bare Ir(111), surface Ir atom (bonded to 9 Ir, and to N of the adsorbate; 0.2 Å above the adsorbate-free surface's top heavy atom; one of 2 alike) beside intact adsorbed Zr(NMe2)4, coverage 0.98 per nm²
functional: r²SCAN+rVV10
shortest Ir–Ir bond length: 2.73 angstrom
longest Ir-Ir bond distance: 2.80 angstrom
Ir(surface)-N(adsorbate) bond distance: 2.12 angstrom

MoOCl<sub>4</sub> on a (2×2)-O overlayer at hcp hollows on Ru(0001), θ_O = 1/4 ML, 0.99 intact molecules per nm²
functional: r²SCAN+rVV10
remark: at best metastable, as a reacted form is lower in r2SCAN+rVV10
net Bader charge of the adsorbate: -0.66 e
change in work function on adsorption (ΔΦ): 0.74 eV

neutral Lu atom interacting with a neutral Hf atom in vacuum, lowest state found, referenced to the free atoms
functional: scalar-relativistic Hartree-Fock
remark: not checked against measurements
pair potential V(r) at r = 0.4 Å: 9718.3 eV
pair potential V(r) at r = 0.45 Å: 6726.8 eV
pair potential V(r) at r = 0.5 Å: 4772.3 eV
pair potential V(r) at r = 0.6 Å: 2443.3 eV
pair potential V(r) at r = 0.7 Å: 1307.5 eV
pair potential V(r) at r = 0.8 Å: 738.2 eV

amorphous In-Zn oxide (In:Zn = 1:2), Zn atom (bonded to 4 O; 3.94 Å from the defect) (the lower in coupling of 2 such) at an O vacancy holding two H (charge +2; as one H on metal and a hydroxyl; the missing O was bonded to 2 In and 2 Zn; nearest metals Zn at 2.0 Å, In at 2.1 Å, In at 2.6 Å, Zn at 3.0 Å and Zn at 3.0 Å)
functional: r²SCAN
remark: such values missed their lab check; a learned potential made the glass
electric quadrupole interaction constant C_Q(⁶⁷Zn): 28.1 MHz
EFG asymmetry parameter η: 0.69

initially bare bixbyite In2O3(111), after adsorbing 6.8 HCl per nm², 1.78 nm² cell
functional: r²SCAN+rVV10
remark: a rebuilt layer, which a real surface needn't reach; from a provisional projection
initial mean ICOHP of intact O–In backbonds, surface O later bonded to 1 added H: -3.97 eV
final-state average ICOHP of the unbroken back bonds to In of surface O atoms having 1 added H neighbours: -3.24 eV

the gas-phase abstraction SiF4 + H → SiF3 + HF
functional: PW6B95-D3(BJ)//ωB97X-D3(BJ)
remark: the same calculation in ωB97M-V missed its lab check on activation energies
enthalpy barrier at 298 K with respect to the free reactants on the doublet potential energy surface: 173.0 kJ/mol

ionization equilibrium [Cr(OH)(H<sub>2</sub>O)<sub>4</sub>]⁺ ⇌ H⁺ + [Cr(OH)<sub>2</sub>(H<sub>2</sub>O)<sub>2</sub>] + H<sub>2</sub>O in aqueous media
functional: r²SCAN-D4/SMD//B3LYP-D4 with 12 explicit outer waters
remark: the same calculation in ωB97M-V/SMD missed its lab check; the method's mean absolute error on like measurements is 2.6 log units
−log₁₀ K<sub>a</sub> (T = 25 °C): 5.7

gas-phase reaction Ru(PF3)4 → Ru(PF3)3 + PF3
functional: r²SCAN-D4//PBE0-D3(BJ)
remark: this method missed its lab check; a ground state's spin is unsure
ΔH<sub>diss</sub>(298 K) of the bond: 188.2 kJ/mol

polar orthorhombic (Pca21) Hf0.5Zr0.5O2 with Y on 6.25% of the cation sites and compensating vacancies on 1.56% of the O sites, (111) film at +1% biaxial strain, one quasi-random Hf15Zr15Y2O63 cell, uniform polarization reversal with oxygen crossing the cation planes, through Pbcm
functional: r²SCAN
remark: the same calculation in r2SCAN+rVV10 missed its lab check; real films switch at far lower fields
intrinsic coercive field for forward switching, from the steepest slope of the energy path: 18.6 MV/cm
backward intrinsic coercive field (maximum-slope estimate from the switching path): 17.6 MV/cm

sinoite (disilicon dinitride oxide), defect pair of O on the N site and a vacancy on the N sublattice, charge +1, spin 1/2, about C1 symmetry, nucleus: Si with 1 O at 1.61 Å and 2 N at 1.70 to 1.72 Å, with the most spin
functional: DD-PBE0 on HSE06 geometries
remark: this charge is never the stable one
integrated spin magnetization in the atom's Voronoi volume: 0.288 electrons

EI fragmentation IrBr(CO) + e⁻ → [CO]⁺ + IrBr + 2e⁻ (gas phase)
functional: PBE0-D3(BJ)//ωB97X-D3(BJ)
remark: not checked against measurements
0 K thermochemical limit for the reaction: 16.75 eV

indium gallium zinc oxide [No. 160], P atom occupying an In lattice site, ordered cell, q = +2, no phonon-electron scattering, n<sub>def</sub> = 1e20 cm⁻³, isotropic average
functional: PBEsol (partly with r²SCAN force constants) + T-matrix and Boltzmann transport
remark: the same calculation in r2SCAN missed its lab check on dopants that give free carriers; the defect's scattering is probably a little low; the real, disordered material conducts heat much less well
phonon thermal conductivity at room temperature with defect-induced force-constant changes but no mass difference: 19.6 W/(m K)

monoclinic (P21/c) ZrO2 with La on 6.25% of the cation sites, Ga on 6.25% of the cation sites and compensating vacancies on 3.12% of the O sites, stress-free, one quasi-random Zr28La2Ga2O62 cell
functional: r²SCAN+rVV10
mean static dielectric constant at fixed strain: 22.4
lowest principal static dielectric constant at constant strain: 18.3
intermediate principal component of the static permittivity tensor (clamped): 22.8
largest principal static ε<sub>r</sub> at constant strain: 26.0

gaseous InF2Br
functional: ωB97M-V//r²SCAN+rVV10
remark: only r2SCAN+rVV10 has a lab check's verdict
dimerization energy per dimer, negative if bound: -2.09 eV

H atom transfer from adsorbed Ti(C<sub>2</sub>H<sub>5</sub>)Cl<sub>3</sub> to the Al-terminated Al<sub>3</sub>Ti(110) surface, leaving Ti(C<sub>2</sub>H<sub>4</sub>)Cl<sub>3</sub>*
functional: harmonic transition-state theory on optB88-vdW//rev-vdW-DF2
remark: the same calculation in rev-vdW-DF2 missed its lab check on barriers; the program warned about an electronic state; further bonds break past the saddle
lg(k<sub>fwd</sub>/s⁻¹) at 200 °C: 4.4
lg(k<sub>fwd</sub>/s⁻¹) at 300 °C: 6.0
lg(k<sub>fwd</sub>/s⁻¹) at 400 °C: 7.1
log10(k<sub>rev</sub>/s⁻¹) at 300 °C, per site at unit coverages: 8.7

substitutional Ni on the Al site of the Σ9(221)[1-10] symmetric tilt grain boundary in CsCl-type NiAl, solute coverage 4.06 atoms/nm²
functional: r²SCAN + Landauer transport
remark: this method missed its lab check on pure metals' clean boundaries; a lower structure may exist; may not be converged
Δγ<sub>GB</sub> (specific resistance change from the clean GB): 0.090 fΩ m²
area-specific resistance: 1.21 fΩ m²
electron reflection coefficient R (mean): 56.1 %
G/A (Landauer): 0.4652 ×10¹⁵ S/m²

tungsten [No. 229], freestanding (110) thin film (t = 0.9 nm), 4-layer slab at 300 K, current in the [1-1-1] direction
functional: PBEsol on rescaled r²SCAN geometries
remark: not checked against measurements
ballistic-limit G/W (chemical potential shift Δμ = -0.2 eV): 15.9 G₀/nm
ballistic-limit G/W (chemical potential shift Δμ = -0.1 eV): 15.9 G₀/nm
ballistic-limit G/W (chemical potential shift Δμ = +0.1 eV): 16.6 G₀/nm
ballistic-limit G/W (chemical potential shift Δμ = +0.2 eV): 17.8 G₀/nm

gas-phase dissociative ionization e⁻ + Ge(OMe)3 → Ge(OMe)2⁺ (rearranged) + OCH3 + 2 e⁻
functional: ωB97M-V//ωB97X-D3(BJ)
remark: not checked against measurements
0 K thermochemical limit for the reaction: 10.26 eV

SiF<sub>3</sub>I* on Co/Si-terminated CoSi(100)
functional: optB88-vdW//rev-vdW-DF2
remark: the same calculation in rev-vdW-DF2 missed its lab check on binding energies
adsorption free energy in the harmonic approximation at 200 °C and 10 Pa: 0.44 eV
adsorption free energy in the harmonic approximation at 300 °C and 10 Pa: 0.69 eV
adsorption free energy in the harmonic approximation at 400 °C and 10 Pa: 0.92 eV

Ga-As bond breaking by H<sub>3</sub>PO<sub>4</sub>(aq) in GaAs modeled as a Ga(OH)<sub>2</sub>(H<sub>2</sub>O)-AsH<sub>2</sub> cluster, 1 further explicit water, etchant at 1 mol/L, a path on which the metal first binds the new group
functional: ωB97M-V/SMD//B3LYP-D4
remark: this method missed its lab check; a structure keeps a stray imaginary mode; includes the metal's uptake of water; the metal may hold too few waters
ΔE<sub>el</sub>(separated reactants → reactant complex): -90.4 kJ/mol

orthorhombic germanium selenide, Hf atom occupying a Ge lattice site
functional: HSE
nearest-neighbour Hf–Se distance, charge state +2: 2.72 angstrom
magnitude of the Hf displacement from its lattice site for defect charge +2: 0.69 angstrom
nearest-neighbour Hf–Se distance, charge state +1: 2.68 angstrom
magnitude of the Hf displacement from its lattice site for defect charge +1: 0.50 angstrom
nearest-neighbour Hf–Se distance, charge state 0: 2.66 angstrom
magnitude of the Hf displacement from its lattice site for defect charge 0: 0.50 angstrom

the gas-phase ligand exchange CoCp(CO)2 + AlH3 → CoH(CO)2 + AlH2Cp
functional: r²SCAN-D4//ωB97X-D3(BJ)
remark: not checked against measurements; one step's saddle wasn't found in DFT
TS enthalpy at 298 K relative to separated reactants (singlet pathway, step 2 of 2): 5.6 kJ/mol

dihafnium silicide [No. 140], vacancy on the Hf sublattice
functional: r²SCAN
defect relaxation volume (96-site supercell): -2.9 Å³

gaseous Pd(OH), name: hydroxopalladium
functional: r²SCAN-D4//ωB97X-D3(BJ)
remark: not checked against measurements
vertical IP: 8.83 eV
AIE: 8.75 eV
E(neutral) − E(anion) with both at the neutral equilibrium geometry: 1.40 eV
electron affinity (adiabatic): 1.43 eV
vertical detachment energy of the anion: 1.47 eV